{"compound": "FeNi3", "space_group": "No. 65", "method": "LAK", "remark": "doubtful: it includes the strain energy of another functional's geometry", "heat of formation [eV per atom]": -0.01}
{"compound": "MnAl2B6", "space_group": "R-3m", "method": "r2SCAN", "remark": "doubtful: it includes the strain energy of another functional's geometry", "heat of formation [eV per atom]": -0.10}